Simulation summary

initially bare monoclinic HfO2(-111), after adding 5.3 HF per nm², one impact of a neutral 25 eV Ar atom, incident along the normal, on a line that passes 1.68 Å from H 0.8 Å below the top and 1.51 Å from O 1.7 Å below the top, slab at 0 K / r2SCAN molecular dynamics (remark: one trajectory, not a mean) / greatest depth of the Ar (below the host's highest atom, negative above it): 1.05 Å / closest approach of the projectile to any F atom: 2.82 Å / closest approach of the projectile to any H atom: 1.89 Å / closest approach of the projectile to any Hf atom: 1.60 Å / closest approach of the projectile to any O atom: 1.99 Å